When the monocation [VO(OH)(H2O)4]⁺ in water solution (distorted octahedral geometry, doublet spin state) is calculated with ωB97M-V/SMD//B3LYP-D4 with no outer waters, the intrinsic atomic orbital partial charge on vanadium is 1.43 e, the average net charge per water ligand from IAO population analysis is 0.16 e, the sum of IAO atomic charges over the OH ligand is -0.52 e, the partial charge of the oxo oxygen in the intrinsic atomic orbital basis is -0.56 e, the q_IAO(most positive H) is 0.444 e and the V spin population is 1.12.
When the monocation [VF2(OH)(H2O)3]⁺ in water solution (S = 1/2 state in an octahedral environment) is calculated with ωB97M-V/SMD//B3LYP-D4 with no outer waters, the intrinsic atomic orbital partial charge on vanadium is 1.63 e, the average IAO charge per F ligand is -0.53 e, the average net charge per water ligand from IAO population analysis is 0.20 e, the sum of IAO atomic charges over the OH ligand is -0.19 e, the q_IAO(most positive H) is 0.454 e and the V spin population is 1.03.
We ran ωB97M-V/SMD//B3LYP-D4 with no outer waters on the triply charged cation [V(H2O)6]³⁺ in water (octahedral, S = 1) and found that its intrinsic atomic orbital partial charge on vanadium is 1.59 e, its average net charge per water ligand from IAO population analysis is 0.24 e, its q_IAO(most positive H) is 0.457 e and its V spin population is 1.97.
We ran ωB97M-V/SMD//B3LYP-D4 with no outer waters on the monocation [VOF2(HF)(H2O)2]⁺ in water solution (six-coordinate, distorted octahedral, singlet spin state) and found that its intrinsic atomic orbital partial charge on vanadium is 1.61 e, its average IAO charge per F ligand is -0.44 e, its intrinsic atomic orbital (IAO) charge of the HF ligand is 0.05 e, its average net charge per water ligand from IAO population analysis is 0.25 e, its partial charge of the oxo oxygen in the intrinsic atomic orbital basis is -0.28 e and its q_IAO(most positive H) is 0.521 e.
We ran ωB97M-V/SMD//B3LYP-D4 with no outer waters on [VO2(H2PO4)(H2O)3] in water (distorted octahedral, singlet, ligand bound by 1 phosphoryl O, protonated at phosphoryl O ×2; ligand, in any protonation state: phosphate) and found that its intrinsic atomic orbital partial charge on vanadium is 1.40 e, its intrinsic atomic orbital (IAO) charge of the H2PO4 ligand is -0.59 e, its mean intrinsic atomic orbital (IAO) charge per oxo group is -0.58 e, its average net charge per water ligand from IAO population analysis is 0.12 e and its q_IAO(most positive H) is 0.448 e.
When the monocation [VO(C6H5O2)(OH)(H2O)2]⁺ in water solution (distorted octahedral, singlet, ligand bound by 1 phenolic O and 1 phenolic OH, protonated at coordinated phenolic O; ligand, in any protonation state: catecholate) is calculated with ωB97M-V/SMD//B3LYP-D4 with no outer waters, the intrinsic atomic orbital partial charge on vanadium is 1.47 e, the intrinsic atomic orbital charge on the catecholate ligand is -0.22 e, the sum of IAO atomic charges over the OH ligand is -0.29 e, the average net charge per water ligand from IAO population analysis is 0.21 e, the partial charge of the oxo oxygen in the intrinsic atomic orbital basis is -0.37 e and the q_IAO(most positive H) is 0.452 e.
We ran ωB97M-V/SMD//B3LYP-D4 with no outer waters on [VCl6]⁻(aq) (octahedral, spin multiplicity 1) and found that its intrinsic atomic orbital partial charge on vanadium is 1.05 e and its average IAO charge per Cl ligand is -0.34 e.
When [VO2(C2H4NO2)(OH)]⁻(aq) (distorted trigonal bipyramidal, singlet, ligand bound by 1 amine N and 1 carboxyl O; ligand, in any protonation state: glycinate) is calculated with ωB97M-V/SMD//B3LYP-D4 with no outer waters, the intrinsic atomic orbital partial charge on vanadium is 1.39 e, the intrinsic atomic orbital charge on the glycinate ligand is -0.49 e, the sum of IAO atomic charges over the OH ligand is -0.50 e, the mean intrinsic atomic orbital (IAO) charge per oxo group is -0.70 e and the q_IAO(most positive H) is 0.387 e.
We ran ωB97M-V/SMD//B3LYP-D4 with no outer waters on [VO2Cl(OH)]⁻(aq) (tetrahedral geometry, singlet state) and found that its intrinsic atomic orbital partial charge on vanadium is 1.32 e, its IAO charge on the Cl ligand is -0.53 e, its mean intrinsic atomic orbital (IAO) charge per oxo group is -0.69 e, its sum of IAO atomic charges over the OH ligand is -0.42 e and its q_IAO(most positive H) is 0.412 e.
We ran ωB97M-V/SMD//B3LYP-D4 with no outer waters on [VCl5(H2O)] in water (octahedral, spin multiplicity 1) and found that its intrinsic atomic orbital partial charge on vanadium is 1.06 e, its average IAO charge per Cl ligand is -0.25 e, its net charge of the inner-sphere water molecule in the intrinsic atomic orbital basis is 0.17 e and its q_IAO(most positive H) is 0.439 e.